First-principles data

Within DFT-r2SCAN, orthorhombic Ge3Pd5Sr (space group Cmcm) is found to have an interband part of Im ε(ω) at a photon energy of 0.5 eV of 66, an interband part of Im ε(ω) at a photon energy of 0.75 eV of 52, an interband part of Im ε(ω) at a photon energy of 1 eV of 36, an interband part of Im ε(ω) at a photon energy of 1.25 eV of 32, an interband part of Im ε(ω) at a photon energy of 1.5 eV of 26 and an interband part of Im ε(ω) at a photon energy of 2 eV of 16.
Within DFT-r2SCAN, orthorhombic B4NiY (space group Pbam) is found to have an interband part of Im ε(ω) at a photon energy of 3 eV of 11 and an interband part of Im ε(ω) at a photon energy of 5 eV of 8.6.
Within DFT-r2SCAN, tetragonal InRh2Ti (space group I4/mmm) is found to have an interband part of Im ε(ω) at a photon energy of 0.5 eV of 20, an interband part of Im ε(ω) at a photon energy of 0.75 eV of 17, an interband part of Im ε(ω) at a photon energy of 1 eV of 17, an interband part of Im ε(ω) at a photon energy of 1.25 eV of 18, an interband part of Im ε(ω) at a photon energy of 1.5 eV of 22 and an interband part of Im ε(ω) at a photon energy of 2 eV of 25.
Within DFT-r2SCAN, In2Ga6Sn (space group P-3m1) is found to have an interband part of Im ε(ω) at a photon energy of 0.5 eV of 215, an interband part of Im ε(ω) at a photon energy of 0.75 eV of 160, an interband part of Im ε(ω) at a photon energy of 1 eV of 114, an interband part of Im ε(ω) at a photon energy of 1.25 eV of 75, an interband part of Im ε(ω) at a photon energy of 1.5 eV of 55 and an interband part of Im ε(ω) at a photon energy of 2 eV of 27.
orthorhombic CaGe2Ni (space group Cmcm) was studied in DFT-r2SCAN, where its interband part of Im ε(ω) at a photon energy of 0.5 eV equals 41, its interband part of Im ε(ω) at a photon energy of 0.75 eV equals 32, its interband part of Im ε(ω) at a photon energy of 1 eV equals 23, its interband part of Im ε(ω) at a photon energy of 1.25 eV equals 15, its interband part of Im ε(ω) at a photon energy of 1.5 eV equals 12 and its interband part of Im ε(ω) at a photon energy of 2 eV equals 11.
tetragonal Pd3PtSi4Y2 (space group P-4m2) was studied in DFT-r2SCAN, where its interband part of Im ε(ω) at a photon energy of 3 eV equals 9.0 and its interband part of Im ε(ω) at a photon energy of 5 eV equals 7.3.
orthorhombic Au4LaSr (space group Immm) was studied in DFT-r2SCAN, where its interband part of Im ε(ω) at a photon energy of 3 eV equals 5.2 and its interband part of Im ε(ω) at a photon energy of 5 eV equals 5.1.
tetragonal AlCo2Sc3 (space group P4/mmm) was studied in DFT-r2SCAN, where its interband part of Im ε(ω) at a photon energy of 0.5 eV equals 58, its interband part of Im ε(ω) at a photon energy of 0.75 eV equals 27, its interband part of Im ε(ω) at a photon energy of 1 eV equals 25, its interband part of Im ε(ω) at a photon energy of 1.25 eV equals 19, its interband part of Im ε(ω) at a photon energy of 1.5 eV equals 17 and its interband part of Im ε(ω) at a photon energy of 2 eV equals 16.
Within DFT-r2SCAN, monoclinic As3S2TeY6 (space group C2/m) is found to have an interband part of Im ε(ω) at a photon energy of 0.5 eV of 16, an interband part of Im ε(ω) at a photon energy of 0.75 eV of 4.4, an interband part of Im ε(ω) at a photon energy of 1 eV of 2.5, an interband part of Im ε(ω) at a photon energy of 1.25 eV of 1.5, an interband part of Im ε(ω) at a photon energy of 1.5 eV of 1.0 and an interband part of Im ε(ω) at a photon energy of 2 eV of 1.3.
monoclinic AuCa2Zn (space group P2_1/m) was studied in DFT-r2SCAN, where its interband part of Im ε(ω) at a photon energy of 0.5 eV equals 67, its interband part of Im ε(ω) at a photon energy of 0.75 eV equals 40, its interband part of Im ε(ω) at a photon energy of 1 eV equals 23, its interband part of Im ε(ω) at a photon energy of 1.25 eV equals 17, its interband part of Im ε(ω) at a photon energy of 1.5 eV equals 14 and its interband part of Im ε(ω) at a photon energy of 2 eV equals 6.5.
tetragonal Ga2GeMnSr (space group P4/mmm) was studied in DFT-r2SCAN, where its interband part of Im ε(ω) at a photon energy of 0.5 eV equals 22, its interband part of Im ε(ω) at a photon energy of 0.75 eV equals 21, its interband part of Im ε(ω) at a photon energy of 1 eV equals 19, its interband part of Im ε(ω) at a photon energy of 1.25 eV equals 20, its interband part of Im ε(ω) at a photon energy of 1.5 eV equals 19 and its interband part of Im ε(ω) at a photon energy of 2 eV equals 21.
Y2PdPtGa4 (space group Amm2) was studied in DFT-r2SCAN, where its interband part of Im ε(ω) at a photon energy of 0.5 eV equals 32, its interband part of Im ε(ω) at a photon energy of 0.75 eV equals 27, its interband part of Im ε(ω) at a photon energy of 1 eV equals 22, its interband part of Im ε(ω) at a photon energy of 1.25 eV equals 24, its interband part of Im ε(ω) at a photon energy of 1.5 eV equals 27 and its interband part of Im ε(ω) at a photon energy of 2 eV equals 19.
Within DFT-r2SCAN, tetragonal Ga3LaPt (space group I-4m2) is found to have an interband part of Im ε(ω) at a photon energy of 0.5 eV of 51, an interband part of Im ε(ω) at a photon energy of 0.75 eV of 37, an interband part of Im ε(ω) at a photon energy of 1 eV of 30, an interband part of Im ε(ω) at a photon energy of 1.25 eV of 20, an interband part of Im ε(ω) at a photon energy of 1.5 eV of 19 and an interband part of Im ε(ω) at a photon energy of 2 eV of 19.
Ag3F4 (space group I4/mmm) was studied in DFT-r2SCAN, where its interband part of Im ε(ω) at a photon energy of 0.5 eV equals 12, its interband part of Im ε(ω) at a photon energy of 0.75 eV equals 2.8, its interband part of Im ε(ω) at a photon energy of 1 eV equals 1.3, its interband part of Im ε(ω) at a photon energy of 1.25 eV equals 0.86, its interband part of Im ε(ω) at a photon energy of 1.5 eV equals 0.39 and its interband part of Im ε(ω) at a photon energy of 2 eV equals 0.09.
Within DFT-r2SCAN, orthorhombic Ge2HoIr (space group Immm) is found to have an interband part of Im ε(ω) at a photon energy of 0.5 eV of 46, an interband part of Im ε(ω) at a photon energy of 0.75 eV of 27, an interband part of Im ε(ω) at a photon energy of 1 eV of 23, an interband part of Im ε(ω) at a photon energy of 1.25 eV of 19, an interband part of Im ε(ω) at a photon energy of 1.5 eV of 15 and an interband part of Im ε(ω) at a photon energy of 2 eV of 14.
Within DFT-r2SCAN, rhombohedral Al12BaPt6 (space group R-3m) is found to have an interband part of Im ε(ω) at a photon energy of 3 eV of 18 and an interband part of Im ε(ω) at a photon energy of 5 eV of 7.1.
Within DFT-r2SCAN, tetragonal Ge4La2RhRu3 (space group P-4m2) is found to have an interband part of Im ε(ω) at a photon energy of 0.5 eV of 30, an interband part of Im ε(ω) at a photon energy of 0.75 eV of 28, an interband part of Im ε(ω) at a photon energy of 1 eV of 20, an interband part of Im ε(ω) at a photon energy of 1.25 eV of 16, an interband part of Im ε(ω) at a photon energy of 1.5 eV of 16 and an interband part of Im ε(ω) at a photon energy of 2 eV of 17.
orthorhombic AuNb6Ta5 (space group Immm) was studied in DFT-r2SCAN, where its interband part of Im ε(ω) at a photon energy of 3 eV equals 16 and its interband part of Im ε(ω) at a photon energy of 5 eV equals 16.
hexagonal Ga3NiSn2Y3 (space group P-62m) was studied in DFT-r2SCAN, where its interband part of Im ε(ω) at a photon energy of 3 eV equals 20 and its interband part of Im ε(ω) at a photon energy of 5 eV equals 7.2.
Within DFT-r2SCAN, tetragonal AgMg2Ni (space group P4/mmm) is found to have an interband part of Im ε(ω) at a photon energy of 3 eV of 7.5 and an interband part of Im ε(ω) at a photon energy of 5 eV of 3.6.
Within r2SCAN+rVV10, monoclinic Br3IrLa6Pt2 (space group C2/m) is found to have an interband part of Im ε(ω) at a photon energy of 0.5 eV of 23, an interband part of Im ε(ω) at a photon energy of 0.75 eV of 27, an interband part of Im ε(ω) at a photon energy of 1 eV of 14, an interband part of Im ε(ω) at a photon energy of 1.25 eV of 9.7, an interband part of Im ε(ω) at a photon energy of 1.5 eV of 12 and an interband part of Im ε(ω) at a photon energy of 2 eV of 6.0.
Within DFT-r2SCAN, orthorhombic HfTa5 (space group Cmmm) is found to have an interband part of Im ε(ω) at a photon energy of 3 eV of 12 and an interband part of Im ε(ω) at a photon energy of 5 eV of 14.
orthorhombic BiSb2Se4 (space group Cmcm) was studied in r2SCAN+rVV10, where its interband part of Im ε(ω) at a photon energy of 3 eV equals 19 and its interband part of Im ε(ω) at a photon energy of 5 eV equals 5.2.
orthorhombic FeNiPtTa (space group Pmmm) was studied in DFT-r2SCAN, where its interband part of Im ε(ω) at a photon energy of 3 eV equals 24 and its interband part of Im ε(ω) at a photon energy of 5 eV equals 8.5.